At the r²SCAN level, rhombohedral scandium(III) hydride (No. 167) shows a formation energy per atom of -0.3 eV/atom.
According to r2SCAN, for the best-conducting or the mean polarisation, hexagonal PtBaP (No. 187) has an interband onset energy (interband ε₂ = 1, best-conducting or average polarisation) of 0.81 eV and an energy of the first plasmon for the polarisation of highest conductivity or averaged over polarisations of 12.19 eV.
At the r²SCAN level, trigonal ErGeNbO6 (No. 149) shows a ρ_calc of 6.62 g cm⁻³ and a signed distance to the hull of all other phases (positive above) of 90 meV per atom.
At the r²SCAN level, Pb2HfO4 (P21/c) shows a largest principal effective mass of holes of 6.30 m₀, an energy separation to the next band at the valence band maximum of 0.21 eV, a minimum energy separation to the next conduction band for states near the CBM of 0.51 eV and a minimum splitting between the top two valence bands near the VBM of 0.10 eV.
At the vdW-DF3-opt2 level, GaSCl (Pnnm) shows a formation energy per atom of -1.0 eV/atom.
According to r²SCAN, tetragonal Ga5AgMg2Li2 (No. 84) has a formation energy per atom of -0.2 eV/atom.
According to r²SCAN, Rb2Pt3S4 (Fmmm) has a formation energy per atom of -0.9 eV/atom.
At the r²SCAN level, tetragonal RhThP (No. 109) shows a ρ_calc of 10.20 g cm⁻³, a signed distance to the hull of all other phases (positive above) of -32 meV per atom, an E_coh of 6.36 eV/atom and an electronic DOS g(EF) of 0.55 per eV per atom.